{"formula": "beta-Si3N4", "sg": "P63/m", "case": "+2.25% biaxial strain in the (11-20) plane, other dimensions held", "xc": "PBEsol", "εs": 8.4, "lab value": "unstrained Si3N4 (P63/m): static permittivity 7.9 (ceramic, hot-pressed, at 10 GHz)"}
{"formula": "Sn₃SiO₈", "sg": "R-3, rhombohedral", "xc": "PBE", "remark": "doubtful", "εs": 27.6}